Calculated properties

Crystal, Space group, Case, Functional, Remark, Cu local moment for q = +6 (PAW sphere) [Bohr magnetons], Cu local moment for q = -2 (PAW sphere) [Bohr magnetons]
tetragonal ZrO2, P42/nmc, point defect Cu_Zr, r²SCAN, the spin is unsure; this charge state isn't settled, 0.01, 0.68